Calculated properties

[PBEsol, quasi-harmonic to first order] Tl2ThSnTe4 (C2/m, no. 12): PBEsol coefficient of linear thermal expansion (CLTE) at 300 K, averaged over the three axes = 19.2 10⁻⁶/K, average Grüneisen parameter at 300 K (PBEsol) = 1.58, PBEsol temperature derivative of pressure at constant volume at 300 K = 1.86 MPa/K
[r2SCAN+rVV10] Li6PdPt2 (P6/mmm, no. 191): calculated band gap = 0.00 eV
[an optimally tuned hybrid (PBE-based, with a spin-orbit correction)] Ba4SnS4F4 (I-42m, no. 121): calculated optimally tuned hybrid-functional separation between the lowest direct gap and the fundamental gap = 0.00 eV
[a calculation of effective masses (r2SCAN on HSE06's structure, without spin-orbit coupling)] LiGaGe-type LiZnSb: lowest hole effective mass in any crystal direction = 0.08 m₀, highest hole effective mass in any crystal direction = 0.73 m₀, separation ΔE between the top valence band and the next lower band at the hole band edge = 0.18 eV, smallest splitting between the lowest and next conduction bands near the conduction band minimum = 0.45 eV, smallest energy separation to the next band among states near the valence band maximum = 0.09 eV, mean m* of the heavier charge carrier (r²SCAN) = 0.21 m₀
[r²SCAN] AgLa2O4 (I4/mmm, no. 139): average volume per atom = 15.2 Å3/atom
[PBEsol, harmonic] CaNiSi3 (I4mm, no. 107): minimum PBEsol ω_opt at Γ (< 0 if imaginary) = 150 1/cm, highest Γ-point phonon frequency without LO-TO splitting (PBEsol) = 385 1/cm, PBEsol-calculated frequency of the lowest-lying cell-doubling phonon (negative for an unstable mode) = 111 1/cm, GGA-PBEsol frequency of the leading phonon instability (negative, 0 if absent) = 0 1/cm, maximum phonon frequency (PBEsol) = 393 1/cm, centroid of the PBEsol phonon density of states = 241 1/cm
[r2SCAN+rVV10] K3Nb2AsSe11 (Cc): magnetic moment per atom = 0.00 μ_B/atom
[PBEsol] CaMgZn (Pnma), wavelength: 350, thickness: 10: minimum plasma energy over polarizations = 3.85 eV, principal plasma energy ratio ħω_p,mid/ħω_p,max = 0.75, optical reflectivity at a wavelength of 350 nm = 56 %, negative of the ratio of the real to the imaginary part of the permittivity at 350 nm = 1.07, lightness L* = 90, CIE a* = 1